At the DFT-LDA level, monoclinic F5 S1 Se1 Si1 in No. 8 (remark: doubtful: it includes the strain energy of another functional's geometry) shows an excess enthalpy over a mechanical mixture of C2/m SiSe2F5 and C2/m SiS2F5 of -6.172 meV atom⁻¹.